First-principles data

PBEsol ΔSCF on r2SCAN+rVV10 geometries predicts that a surface Ge atom (bonded to 3 Ge, and to Mo of the adsorbate; 0.5 Å below the adsorbate-free surface's top heavy atom) beside the adsorbed product of the step MoO2Cl2 → MoO2Cl* + Cl* on clean (100) surface of germanium with p(2×2) ordering of buckled dimers (surface coverage 0.78 nm⁻²) (remark: its lab check passed, but had no case like this; a 3p hole stands in for the 3d one; the product may have lower forms) has an EB(Ge 3d5/2) (adsorbate-free surface E_vac = 0, calibrated to one experimental line) of 33.80 eV and a Ge 3d5/2 BE shift from the substrate signal of -0.02 eV.
transition-state theory on ωB97M-V//r2SCAN+rVV10 predicts that the reaction Hf-O-H* + InMe3 → Hf-O-InMe2* + CH4 (next cycle's ligand exchange; following O-H* + HfCl4 → O-HfCl3* + HCl and then O-HfCl3* + H2O → O-HfCl2(OH)* + HCl and then O-HfCl2(OH)* + H2O → O-HfCl(OH)2* + HCl and then O-HfCl(OH)2* + H2O → O-Hf(OH)3* + HCl; the grafted Hf is bonded to one O and one OH of the surface) on SiO₂(101) surface (α-cristobalite) bearing 4.9 OH/nm² as single silanols (surface supercell of 1.63 nm²) (remark: r2SCAN+rVV10 missed its lab check on barriers) has a log10 of the rate constant in s⁻¹ from the adsorbed state at 300 °C of 5.5 and a log10 of the rate constant in s⁻¹ from the adsorbed state at 400 °C of 6.5.
ωB97M-V//r2SCAN+rVV10 predicts that the reaction O-H* + HfI4 → O-HfI3* + HI at a full inhibitor layer of aniline (bound by aniline + OH* → C6H6N* + H2O; 4.2 per nm²) on a-HfO₂ with a surface OH coverage of 6.7 per nm² (supercell area of 1.19 nm²) (remark: not checked against measurements; one patch of a glass that a learned potential made; other bonds change too) has an E(adsorbed products) − E(separated reactants) of 0.71 eV and a ΔEr for non-interacting reactants going to non-interacting products of -0.58 eV.
r2SCAN meta-GGA gives ZrO₂ (polar orthorhombic, Pca2_1) co-doped with Y on 6.25% and Gd on 6.25% of cation sites, with charge-compensating vacancies on 3.12% of the O sublattice (stress-free, one Zr₂₈Y₂Gd₂O₆₂ SQS, monodomain, 1 = long axis, 3 = polarization direction with fluorite as the nonpolar reference) (remark: not checked against measurements; a more distorted form of the stress-free polar phase is lower) a stiffness tensor element c44 of 69 GPa, a stiffness tensor element c55 of 63 GPa and a stiffness tensor element c66 of 95 GPa.
r2SCAN meta-GGA predicts that an In atom (neighbours O at 2.03, 2.08 and 2.13 Å; nearest metal Zn at 2.66 Å; 3.22 Å from the defect) with the most spin in its sphere at an O vacancy holding one H (charge 0; as H on metal; the missing O was bonded to 3 Zn; nearest metals Zn at 1.6 Å, Zn at 1.7 Å, Zn at 2.8 Å, Zn at 3.1 Å and In at 3.2 Å) in amorphous indium zinc oxide with an atomic In:Zn ratio of 1:2 (remark: a learned potential made the glass; this form is never the stable one in HSE06) has a l = 0 component of the spin population in the atom's PAW augmentation sphere of 0.058 electrons, a p-projected spin density integrated over the atomic PAW sphere of 0.080 electrons and a d-orbital spin population in the atom's PAW sphere of 0.014 electrons.
r2SCAN+rVV10 predicts that Rh adatom on free-standing graphene with a 21.8° tilt grain boundary of pentagon-heptagon pairs (adsorbed state, 96-atom supercell of the sheet) has a Φ (atom side) of 4.18 eV.
r2SCAN-D4//ωB97X-D3(BJ) gives the reactant complex of the gas-phase abstraction RhCl(CO)2 + H → Rh(CO)2 + HCl (doublet) (remark: not checked against measurements) a ΔH_298 with respect to the isolated reactants of -160.7 kJ/mol.
harmonic transition-state theory on r2SCAN+rVV10//rev-vdW-DF2 predicts that the reaction CO* → C* + O* on Si-terminated C49-TiSi2(021) (axes a < c < b) (remark: the same calculation in rev-vdW-DF2 missed its lab check on barriers) has a log10(k1/s⁻¹), forward step, T = 200 °C of 3.4, a log10(k1/s⁻¹), forward step, T = 300 °C of 4.9, a log10(k1/s⁻¹), forward step, T = 400 °C of 5.9, a log10(k_rev/s⁻¹) at 300 °C, per site at unit coverages of -10.4 and a log10 of the reactive sticking coefficient at 300 °C of -1.4.
B2GP-PLYP-D3(BJ)//ωB97X-D3(BJ) predicts that gaseous ZrFCl (name: chlorofluorozirconium) (remark: not checked against measurements) has an adiabatic ionization energy of 7.21 eV.
HSE06-D3//r2SCAN+rVV10 predicts that HfCl₄ on 1 ML OH-capped 4H-SiC(0001) (one OH atop each top Si) (molecular adsorption, coverage 1.02 nm⁻²) (remark: not checked against measurements; an idealized termination) has an energy of adsorption, negative when adsorption is favorable of -0.54 eV.
HSE06 (relaxed in HSE06) + transition-state theory with r2SCAN prefactors predicts that a-In-Ga-Zn-O (In:Ga:Zn = 5:1:6) containing an H_i defect (model 7 (162 atoms/cell)) (remark: a learned potential made the glass; the activation energy is too high, to judge by measurements) has a log10 D (cm²/s) at 100 °C, q = +1 of -16.4, a log10 D (cm²/s) at 200 °C, q = +1 of -13.3, a log10 D (cm²/s) at 300 °C, q = +1 of -11.2 and a log10 D (cm²/s) at 400 °C, q = +1 of -9.8.
r2SCAN ΔSCF on r2SCAN+rVV10 geometries predicts that a surface Si atom (bonded to 3 Co and 3 Si, and to O of the adsorbate; 0.1 Å below the adsorbate-free surface's top heavy atom) beside intact adsorbed EtCOOH on clean Si-Co-Si trilayer-terminated CoSi₂(111) (surface coverage 0.91 nm⁻²) (remark: its lab check passed, but had no case like this; at best metastable, as a reacted form is lower) has a Si 2p3/2 binding energy (referenced to the Fermi level, calibrated to one measured line) of 99.73 eV, a Si 2p3/2 BE shift from the substrate signal of 0.34 eV, an initial-state component of the Si 2p3/2 binding energy shift with respect to the substrate line of 0.33 eV and a final-state (screening) contribution to the Si 2p3/2 binding energy shift from the substrate line of 0.01 eV.
r2SCAN meta-GGA gives an O atom (bonded to 2 In and 1 Ga; 3.90 Å from the defect) at an O vacancy (charge +2; the missing O was bonded to 3 In; nearest metals In at 2.4 Å, In at 2.6 Å, In at 2.9 Å, Zn at 3.1 Å and In at 4.0 Å) in InGaZnO₄ in a low-density amorphous state at 4.75 g/cm³ (remark: not checked against measurements; a learned potential made the glass; without the cell's charged background, about 0.2 eV higher per unit of positive charge; with the core hole its sign may differ) an initial-state oxygen 1s core-electron binding energy minus its mean value in the film without defects of -0.07 eV and an initial-state contribution to the O 1s binding energy shift, referenced to the same atom with no defect present of 0.03 eV.
r2SCAN+rVV10 predicts that RuO4 adsorbed on a full inhibitor layer of diethyl sulfide (bound by Et2S → C4H9S* + ½ H2; 2.7 per nm²) on bare Cu(111) (1.48 nm² cell) (remark: not checked against measurements; the inhibitors move aside, over an unknown barrier) has an adsorption energy of the intact molecule, negative when bound of -3.73 eV.
r2SCAN+rVV10 predicts that a C atom (in CHF2; bonded to H and 2 F, and to Si of the surface) of reacted CF2 (turned into CHF2 (with H from the slab, on Si)) on Si(111), with one H on each top Si atom (coverage 0.87 per nm²) (remark: other products may be lower) has a C–H bond length of 1.10 Å, a C–F bond length of 1.38 Å, a distance from adsorbate C to the bonded surface Si atom of 1.94 Å and a vertical offset Δz from the highest non-H atom of the pre-adsorption surface of 1.9 Å.
RPBE on rescaled r2SCAN geometries gives the Al_Ir–O_Ir pair (with O off-center) in iridium (Fm-3m) (108-site cell, d_pair = 4.85 Å, site-to-site distance 4.72 Å, no host neighbors in common, CN(O–Ir) = 3) (remark: the same calculation in r2SCAN missed its lab check on indium's pairs in Cu and Ag; may include binding to the vacancy beside O) an Eb (positive if bound) of -0.017 eV.
binary-encounter-Bethe (BEB) theory on Hartree-Fock orbitals with an ωB97M-V threshold predicts that gaseous ZrCl3(NEt2) (name: trichloro(diethylamido)zirconium) (remark: not checked against measurements; Hartree-Fock's electronic state may differ from DFT's) has a total electron-impact ionization cross section Q_ion(70 eV) of 24.7 Å², a total electron-impact ionization cross section Q_ion(100 eV) of 24.1 Å², a total electron-impact ionization cross section Q_ion(200 eV) of 19.1 Å², a total electron-impact ionization cross section Q_ion(500 eV) of 11.2 Å² and a total electron-impact ionization cross section Q_ion(1000 eV) of 6.76 Å².
r2SCAN+rVV10 gives AbbA-BccB-CaaC-stacked 3-layer InSe (sites labeled bottom to top, uppercase for anions, carriers induced equally by top and bottom gates, Fermi-Dirac occupations at 300 K, frozen geometry) (remark: not checked against measurements) a carrier fraction in layer 1 (counted from the bottom) at 3×10¹³ cm⁻² hole doping of 0.29, a carrier fraction in layer 2 (counted from the bottom) at 3×10¹³ cm⁻² hole doping of 0.43, a carrier fraction in layer 3 (counted from the bottom) at 3×10¹³ cm⁻² hole doping of 0.28, a carrier fraction in layer 1 (counted from the bottom) at 1×10¹³ cm⁻² hole doping of 0.27, a carrier fraction in layer 2 (counted from the bottom) at 1×10¹³ cm⁻² hole doping of 0.47 and a carrier fraction in layer 3 (counted from the bottom) at 1×10¹³ cm⁻² hole doping of 0.26.
RPBE predicts that diffusion of the Mo self-interstitial along the (211) twin boundary in C11b MoSi2 (remark: not checked against measurements; the defect's lowest form includes an antisite, and might come apart) has an energy change on moving the defect from bulk MoSi₂ to the boundary (negative if energetically favourable) of -4.91 eV.
r2SCAN meta-GGA gives an O atom (bonded to 3 In and 1 Zn; 3.80 Å from the defect) at interstitial H (charge -1; as H on metal; nearest metals Zn at 1.8 Å, In at 1.9 Å, In at 2.8 Å, Zn at 3.1 Å and Ga at 3.3 Å) in amorphous In-Ga-Zn oxide (In:Ga:Zn = 3:1:2) (remark: not checked against measurements; a learned potential made the glass; usually not the lowest form at this charge; without the cell's charged background, about 0.2 eV higher per unit of positive charge; with the core hole its sign may differ) an initial-state oxygen 1s core-electron binding energy minus its mean value in the film without defects of 0.20 eV and an initial-state contribution to the O 1s binding energy shift, referenced to the same atom with no defect present of -0.05 eV.
RPBE ΔSCF on r2SCAN+rVV10 geometries gives a C atom (in C4H4S; bonded to H and C, and to Al and 2 Ru of the surface) of reacted thiophene (rearranged) on bare RuAl(110) (coverage 1.00 per nm²) (remark: not checked against measurements; other products may be lower) a core-level C 1s binding-energy shift (relative to C bonded to H, C and S in gaseous thiophene, after adding the adsorbate-free surface's work function) of -2.36 eV.
PBE0-D3(BJ)/SMD//B3LYP-D4 gives HF-induced Si–N bond scission at the Si(NH₂)₂-NH unit of the silicon nitride model ring Si(NH₂)₂NH(SiH₂NH)₃ in water (microsolvated by 3 extra waters, 1 mol/L etchant, associative route) (remark: this method missed its lab check; the change with temperature is unreliable; probably overstates the barrier, as another protonated group would leave first; ωB97M-V's Si-N barriers are far below those from measured etch rates) a log10 of the reaction rate per bond in 1/s from the Eyring equation at 80 °C with 1 M etchant of 4.6.
harmonic transition-state theory on r2SCAN+rVV10//rev-vdW-DF2 predicts that splitting of surface-bound RuO(acac) into RuO* and acac* at Ru(10-11) (acac: acetylacetonate) (remark: the same calculation in rev-vdW-DF2 missed its lab check on barriers; DFT didn't follow the whole path) has a log10(k1/s⁻¹), forward step, T = 200 °C of 1.2, a log10(k1/s⁻¹), forward step, T = 300 °C of 3.5, a log10(k1/s⁻¹), forward step, T = 400 °C of 5.1 and a log10(k_rev/s⁻¹) at 300 °C, per site at unit coverages of 1.7.
RPBE predicts that the CsCl-type NiAl Σ75 (3 -4 0)/(2 -11 10) asymmetric grain boundary (52.2°) decorated with O interstitials (site ranked 128 of 141 by stability with a machine-learned interatomic potential (1 = most stable), 0.81 solute atoms/nm²) (remark: not checked against measurements; may depend on the cell's size) has a solute segregation energy with respect to its preferred site in bulk NiAl (negative = favourable) of -0.12 eV.
transition-state theory on HSE06-D3(BJ)//r2SCAN+rVV10 gives the reaction O-H* + Ru(EtCp)2 → O-Ru(EtCp)* + EtCpH (Ru(EtCp)2 = bis(ethylcyclopentadienyl)ruthenium) at a full inhibitor layer of aniline (bound by aniline + OH* → C6H6N* + H2O; 2.7 per nm²) on a-TiO₂ with a surface OH coverage of 4.1 per nm² (1.46 nm² surface unit cell, gas-phase pressure of 10 Pa) (remark: not checked against measurements; one patch of a glass that a learned potential made; with estimated vibrations) a log10 of the first-order rate constant for reaction of the adsorbed species, in s⁻¹, at 250 °C of -15.0.
HISS predicts that a-In-Ga-Zn-O (In:Ga:Zn = 1:3:2) containing an H_i defect (168-atom supercell, sample 6, EF at the CBM, referenced to ½H₂) (remark: a learned potential made the glass; the activation energy is too high, to judge by measurements) has an E_f + Em (lowest formation energy, long-range migration barrier), q = +1 of 1.09 eV.
r2SCAN+rVV10//rev-vdW-DF2 gives dissociation of adsorbed CH₃CH₂CH₂ into adsorbed CH₃CHCH₂ and an adsorbed H atom on Si-terminated MnP-type RhSi(011) (axes b < a < c) (remark: not checked against measurements) a ΔE of reaction with adsorbates at infinite separation of 0.64 eV.
scalar-relativistic MP2 gives an isolated pair of neutral Na and Sb atoms (lowest electronic state found, classical scattering by the repulsive part of the potential, by centre-of-mass energy) (remark: not checked against measurements) a cross section for momentum transfer at an energy of 100 eV of 3.63 Å², a cross section for momentum transfer at an energy of 300 eV of 2.20 Å², a cross section for momentum transfer at an energy of 1000 eV of 1.08 Å² and a cross section for momentum transfer at an energy of 3000 eV of 0.508 Å².
ωB97X-D3(BJ) predicts that GeCl₄ + AlH(CH₃)₂ → GeHCl₃ + Al(CH₃)₂Cl (gas-phase ligand exchange) has a d(Al–Cl) of the new bond in the second product of 2.11 Å, a second-product Mayer bond order for the newly created Al–Cl bond of 1.14 and a Hirshfeld charge at the Al center of the second product of 0.58 e.
CCSD(T)//ωB97X-D3(BJ) gives the gas-phase ion-pair formation e⁻ + MgMe(NH2) → MgMe⁺ + NH2⁻ + e⁻ (remark: not checked against measurements) a minimum energy thermochemically required for the reaction at 0 K of 9.52 eV.
r2SCAN meta-GGA predicts that a pair made of B at the Mg position and F at the O position (B(Mg)–F(O)) in rock-salt magnesium oxide (charge +1, Cs symmetry, atom: the defect's B, with 3 O and 3 Mg as neighbours) has an Einstein wavenumber ν̃_E in the stiffest direction with the remaining atoms held fixed of 708 1/cm, a second-highest vibrational wavenumber from the single-atom partial Hessian (all other atoms frozen) of 661 1/cm and an Einstein-oscillator wavenumber ν̃_E for one atom vibrating along its axis of smallest force constant in an otherwise rigid lattice of 640 1/cm.
r2SCAN meta-GGA predicts that an O atom (bonded to 3 In and 1 Ga at 1.89 to 2.45 Å) in amorphous 2:1:1 indium-gallium-zinc oxide (undefected host, quenched structure no. 6) (remark: such values missed their lab check; a learned potential made the glass) has a ¹⁷O NMR quadrupolar coupling parameter C_Q of 2.67 MHz and a quadrupolar asymmetry parameter ηQ of 0.68.